1. a free-standing (001) film of 6 cation layers cut from polar orthorhombic (Pca21) Hf0.5Zr0.5O2, polar axis c, Hf and Zr in alternate planes, with 1 × (O replaced by N on the positive face and H⁺ added on the negative face) per 26 Å² cell: r2SCAN on r2SCAN+rVV10 geometries (remark: not checked against measurements; rough, as the bare film leaves this phase) ΔE per added surface charge pair vs. the bare slab (NH₃ consumed, H₂O released, ΔE < 0 is favorable) 3.122 eV